HfVO4 (C2/m, monoclinic) / r2SCAN+U / density 6.25 g/cm³ / energy above competing phases 48 meV/atom
half-Heusler HfCoBi / DFT (r2SCAN) / density 12.74 g/cm³ / energy above competing phases -47 meV/atom / cohesive energy 4.78 eV/atom
ZrCo3B2 (P6/mmm, hexagonal) / DFT (r2SCAN) / density 7.90 g/cm³ / energy above competing phases 59 meV/atom / cohesive energy 5.82 eV/atom / states at Fermi level 0.43 per eV per atom
ScMgNi (Cmcm) / DFT (r2SCAN) / density 3.81 g/cm³ / energy above competing phases 5 meV/atom / cohesive energy 3.78 eV/atom / states at Fermi level 0.63 per eV per atom
Cs2Rh3S6 (C2/m, monoclinic) / DFT (r2SCAN) / density 4.85 g/cm³ / energy above competing phases 9 meV/atom / cohesive energy 4.03 eV/atom / states at Fermi level 0.65 per eV per atom
HfWTc2 (Fm-3m, cubic) / DFT (r2SCAN) / density 14.51 g/cm³ / energy above competing phases -48 meV/atom / cohesive energy 7.09 eV/atom / states at Fermi level 0.26 per eV per atom
Al32N (P-43m), no spin / DFT (r2SCAN) / density 2.79 g/cm³ / cohesive energy 3.66 eV/atom / states at Fermi level 0.335 per eV per atom
HgCd2O3 (C2/m) / DFT (r2SCAN) / density 8.89 g/cm³ / energy above competing phases 6 meV/atom / cohesive energy 2.84 eV/atom
Ag2In2GeS6 (Cc) / DFT (r2SCAN) / density 4.54 g/cm³ / energy above competing phases 1 meV/atom / cohesive energy 3.44 eV/atom; vs expt.: density = 4.653 g/cm³ (monoclinic, calculated from X-ray cell)
Y2Rh3Al9 (Cmcm, orthorhombic) / BEEF-vdW / density 5.13 g/cm³ / states at Fermi level 0.36 per eV per atom
Nb3Se4 (P63/m) / r2SCAN+rVV10 / density 6.50 g/cm³ / energy above competing phases -37 meV/atom / cohesive energy 5.48 eV/atom / states at Fermi level 0.45 per eV per atom
BaPbSi2O6 (Cmcm) / DFT (r2SCAN) / density 5.26 g/cm³ / energy above competing phases -18 meV/atom / cohesive energy 5.95 eV/atom
Sn8Ge15RuO48 (P1, triclinic) / DFT (r2SCAN) / density 5.00 g/cm³
Ca3Hg (Pnma, orthorhombic) / DFT (r2SCAN) / density 3.79 g/cm³ / energy above competing phases -11 meV/atom / cohesive energy 2.03 eV/atom / states at Fermi level 0.48 per eV per atom
ordered Hf0.5Zr0.5 (P4/mmm, tetragonal), non-spin-polarized / DFT (r2SCAN) / density 9.81 g/cm³ / cohesive energy 5.97 eV/atom / states at Fermi level 1.411 per eV per atom
Ti6CO2 (P-31m, trigonal) / DFT (PBEsol) / density 5.05 g/cm³ / energy above competing phases 41 meV/atom / states at Fermi level 0.86 per eV per atom
2H-molybdenum(IV) selenide / r2SCAN+rVV10 / density 6.81 g/cm³ / energy above competing phases -241 meV/atom / cohesive energy 4.56 eV/atom; vs expt.: density = 6.9 g/cm³ (hexagonal, 298 K), cohesive energy = 4.55 eV per atom (heats of formation)
Hf2VAl3 (R-3m, rhombohedral) / DFT (r2SCAN) / density 7.82 g/cm³ / energy above competing phases -39 meV/atom / cohesive energy 5.21 eV/atom / states at Fermi level 0.25 per eV per atom
Fe5Ni6Si (Pmmm, orthorhombic) / DFT (r2SCAN) / density 8.25 g/cm³ / energy above competing phases 31 meV/atom / cohesive energy 4.83 eV/atom / states at Fermi level 0.57 per eV per atom
Tb2Ir2Cu (Immm, orthorhombic) / DFT (r2SCAN) / density 13.06 g/cm³ / energy above competing phases -3 meV/atom / states at Fermi level 0.56 per eV per atom
InSn6Te8 (R-3, rhombohedral) / r2SCAN+rVV10 / density 6.00 g/cm³ / energy above competing phases 100 meV/atom / cohesive energy 3.10 eV/atom / states at Fermi level 0.44 per eV per atom
MgIrSn (F-43m, cubic) / DFT (r2SCAN) / density 9.18 g/cm³ / energy above competing phases 11 meV/atom / cohesive energy 4.43 eV/atom / states at Fermi level 0.49 per eV per atom
Nb3B2 (P4/mbm, tetragonal) / DFT (PBEsol) / density 8.02 g/cm³ / energy above competing phases -22 meV/atom / states at Fermi level 0.29 per eV per atom; vs expt.: density = 7.99 g/cm³ (D5a, tetragonal, calculated from lattice constants, X-ray)
La3Pt4Zn7 (Immm, orthorhombic) / DFT (r2SCAN) / density 10.21 g/cm³ / energy above competing phases 69 meV/atom / cohesive energy 3.93 eV/atom / states at Fermi level 0.47 per eV per atom
Nb7IrGa24 (P4/mmm, tetragonal) / DFT (r2SCAN) / density 8.36 g/cm³ / energy above competing phases 71 meV/atom / cohesive energy 4.04 eV/atom / states at Fermi level 0.28 per eV per atom
RaTaS3 (P63/mmc) / r2SCAN+rVV10 / density 6.94 g/cm³ / energy above competing phases -51 meV/atom / cohesive energy 5.62 eV/atom / states at Fermi level 0.25 per eV per atom
Zr3SnC (Pnma), no spin / r2SCAN+rVV10 / density 7.14 g/cm³ / cohesive energy 6.53 eV/atom / states at Fermi level 0.437 per eV per atom
DyMn6Ge6 (P6/mmm, hexagonal) / DFT (r2SCAN) / density 8.15 g/cm³ / energy above competing phases 30 meV/atom / states at Fermi level 0.25 per eV per atom
Ag16Hg8CoSn7Se8S24 (Cm, monoclinic) / r2SCAN+rVV10 / density 5.92 g/cm³ / energy above competing phases 50 meV/atom / cohesive energy 3.10 eV/atom / states at Fermi level 0.15 per eV per atom
monazite-type lead(II) selenate / r2SCAN+rVV10 / density 6.57 g/cm³ / energy above competing phases -108 meV/atom / cohesive energy 3.96 eV/atom; vs expt.: density = 6.48 g/cm³ (monoclinic, X-ray diffraction)
Nd5AgTe4 (Immm) / DFT (r2SCAN) / density 7.04 g/cm³ / energy above competing phases 25 meV/atom / states at Fermi level 0.49 per eV per atom
Ti6ZnGa (P-6m2, hexagonal) / DFT (r2SCAN) / density 5.40 g/cm³ / energy above competing phases 18 meV/atom / cohesive energy 4.27 eV/atom / states at Fermi level 0.88 per eV per atom